Simulation summary

a-In-Ga-O (In:Ga = 1:2) containing an H_i defect, charge state -1, H forms a hydroxyl on an O with one Ga (2.10 Å) and two In neighbours (2.18, 2.32 Å), nearest other O 2.57 Å from H; DFT-r2SCAN (remark: a learned potential made the glass; this method's wavenumbers just missed their lab check); O-H stretching mode frequency (harmonic) 3498 cm^-1; O–H bond distance 0.976 Å; net atomic charge of H from Bader analysis 0.56 e
amorphous indium gallium zinc oxide (In:Ga:Zn = 2:1:2 in atomic ratio) with interstitial hydrogen, charge -1, hydroxyl O bonded to In at 2.06 and 2.12 Å, next O at 1.57 Å from H; DFT-r2SCAN (remark: a learned potential made the glass; this method's wavenumbers just missed their lab check); O-H stretching mode frequency (harmonic) 2980 cm^-1; O–H bond distance 0.999 Å; net atomic charge of H from Bader analysis 0.63 e
amorphous indium gallium zinc oxide (In:Ga:Zn = 1:4:1 in atomic ratio) with interstitial hydrogen, charge +1, hydroxyl O bonded to Ga at 1.91 and 1.93 Å, next O at 1.88 Å from H; DFT-r2SCAN (remark: a learned potential made the glass; this method's wavenumbers just missed their lab check); O-H stretching mode frequency (harmonic) 3413 cm^-1; O–H bond distance 0.983 Å; net atomic charge of H from Bader analysis 0.63 e
a-In-Zn-O (In:Zn = 1:3) containing an H_i defect, charge state +1, H forms a hydroxyl on an O with two Zn neighbours (1.97, 2.07 Å) and one In (2.27 Å), nearest other O 2.7 Å from H; DFT-r2SCAN (remark: a learned potential made the glass; this method's wavenumbers just missed their lab check); O-H stretching mode frequency (harmonic) 3708 cm^-1; O–H bond distance 0.969 Å; net atomic charge of H from Bader analysis 0.57 e